Calculated properties

Task: estimate the r2SCAN meta-GGA result for substitutional molybdenum on the titanium site (Mo_Ti) in A15 PtTi₃ (1 in 24).
Answer: length of lattice vector a 5.019 Å, average nearest-neighbor distance at the 14-coordinate dopant site 2.911 Å and per-atom volume change ΔV/V_0 -0.196 %

Q: What does r2SCAN meta-GGA give for substitutional rhodium on the cobalt site (Rh_Co) (12-fold site) in tetragonal chromium cobalt arsenide (CrCo₅As) [P4/mmm] (1 in 20) (remark: doubtful)?
A: The length of lattice vector a is 3.635 Å, the cell parameter along the c axis is 6.309 Å, the average nearest-neighbor distance at the 12-coordinate dopant site is 2.539 Å and the per-atom volume change ΔV/V_0 is 1.968 %.

Task: estimate the r2SCAN meta-GGA result for tetragonal calcium titanium palladium antimonide (Ca₂TiPd₃Sb₄) [P4̄m2].
Answer: length of lattice vector a 4.445 Å and cell parameter along the c axis 11.59 Å

Task: estimate the DFT (PBEsol) result for substitutional carbon on the oxygen site (C_O) (next to 2 Cu and 1 Mo) in MoCuO₄-III (1 in 16) (remark: not the ground state).
Answer: length of lattice vector a 4.686 Å, b-axis length 4.868 Å, cell parameter along the c axis 5.857 Å, average nearest-neighbor distance at the 3-coordinate dopant site 1.947 Å and per-atom volume change ΔV/V_0 0.234 %